Computed values

- the gas-phase silylation WF6 + SiHCl3 → W(SiCl3)F5 + HF: PBE0-D3(BJ)//ωB97X-D3(BJ) (remark: not checked against measurements) activation enthalpy at 298 K (from separated reactants, singlet path) 216.6 kJ/mol